Computed values

- hexagonal CoHf₃SSeTi₃ [P6̄, hexagonal]: HISS+SOC near-Fermi-level density of states (DOS, window half-width ≈ 0.2 eV) 0.355 states/eV per atom
- NpPd2Si2 [I4/mmm]: rMS-RPBEl (remark: not the ground state) near-Fermi-level density of states (DOS, window half-width ≈ 0.2 eV) 1.911 states/eV per atom, spin polarisation in the vicinity of the Fermi level 65.89 %, largest atomic spin magnetic moment 3.595 μ_B